According to PBE, CsRbW4O12 [No. 216] (remark: doubtful: it includes the strain energy of another functional's geometry) has a mixing enthalpy with respect to Fd-3m CsW2O6 and Fd-3m RbW2O6 of 0.049 meV per atom.